Simulation summary

Hf2Ti3Si4 (P2_1/c, No. 14), zirconium on the hafnium site (Zr_Hf), site fraction 1/8; r2SCAN+SOC; density of states within about 0.4 eV of the Fermi level: 0.559 states/eV per atom
Pa3P4 (I-43d, No. 220), neutral hydrogen interstitial (H_i), 28-atom supercell; PBEsol; density of states within about 0.4 eV of the Fermi level: 1.200 states/eV per atom
AgCuIn2Se4 (I-42m), (100) surface, 8.9 Å film; HSEsol (remark: doubtful: it includes the strain energy of another functional's geometry); surface energy: 0.9 J/m2
ZrTiTa2Ge2 (Cmcm, No. 63); r2SCAN; density: 9.989 g/cm³; mean distance to the nearest neighbour: 2.722 Å; lattice constant a: 5.426 Å; lattice constant b: 14.59 Å; lattice constant c: 5.428 Å; mean distance from Ti to its 5 nearest neighbours: 2.754 Å
In5GaSb6 (100) surface (C2, No. 5), d_slab = 13.7 Å; PBEsol+D3(BJ) (remark: doubtful: it includes the strain energy of another functional's geometry); surface energy: 0.7 J/m2
Mg5Zn4 (100) surface (I4/mmm, No. 139), d_slab = 13.1 Å; LDA (remark: doubtful: it includes the strain energy of another functional's geometry); surface energy: 0.8 J/m2
Hf2Nb2Zn (I4/mmm, No. 139); HSE06; density of states within about 0.2 eV of the Fermi level: 0.748 states/eV per atom
SrAu5Zn (100) surface (I-4m2, No. 119), d_slab = 10.7 Å; r2SCAN+SOC (remark: doubtful: it includes the strain energy of another functional's geometry); surface energy: 1.0 J/m2
ScIn6GaN8 (Pm, No. 6); HSE06; calculated widest gap near the Fermi level: 1.298 eV; calculated gap between filled and empty levels: 1.298 eV
AsSeCl (P6_3mc, No. 186), sheet, number of layers: 2; LDA (remark: doubtful); electron affinity: 6.1 eV
HfCoAl5 (P4/mmm, No. 123); r2SCAN; lattice constant a: 4.080 Å; lattice constant c: 6.622 Å
Nb3Se4 (P6_3/m, No. 176), lanthanum on the niobium site (La_Nb), site fraction 1/12; HSE06; density of states within about 0.4 eV of the Fermi level: 0.207 states/eV per atom
Ag2HgSI2 (Cmc21), (100) surface, 6.8 Å film; PBEsol; calculated band gap: 1.6 eV
MgSc2Hf (R-3m, No. 166); HSE12; density of states within about 0.4 eV of the Fermi level: 0.738 states/eV per atom
ordered K1.5Na0.5O (P-3m1, No. 164); B3PW91; calculated band gap: 1.9 eV
Cs2NaTiF6 (Fm-3m), (110) surface, 12.3 Å film; HISS (remark: doubtful: this k-mesh is coarse for a metal); electron affinity: 1.4 eV